DFT results

crystal; symmetry; system; theory; atomic volume [Å³/atom]
trigonal PbSiC2; P3m1, no. 156; under biaxial strain of -1.5% in the (10-10) plane; PET-OMat-S (machine-learned potential); 14.1